Computed values

We ran r²SCAN on UBi2O6 (space group P-3m1) ((0001) biaxial strain, ε = +3%) (remark: doubtful) and found that its electron effective mass is 3.92 electron masses.